* hydroxylated monoclinic ZrO2(-111), with 4.5 bridging OH per nm², C atom (in C3H7Cl2Si; bonded to 2 H, C and Si) of reacted Si(nPr)Cl3 (split into C3H7Cl2Si (on O and Zr) and Cl (on Zr)), coverage 0.75 per nm²: PBEsol ΔSCF on r2SCAN+rVV10 geometries (remark: not checked against measurements; other products may be lower) core-level C 1s binding-energy shift (relative to C bonded to 2 H, C and Si in gaseous Si(nPr)Cl3) -2.05 eV
* amorphous Ga-Zn oxide (Ga:Zn = 1:1), Zn atom (bonded to 4 O at 1.98 to 2.09 Å), defect-free, quenched sample 1: r2SCAN with semicore states (remark: such values missed their lab check; a learned potential made the glass) C_Q(⁶⁷Zn) 7.7 MHz